Simulation summary

L12 NiAu₃ [Pm3̄m, No. 221] by HSEsol (remark: doubtful) -> mean Fermi velocity ⟨vF⟩ 8.699 10⁵ m/s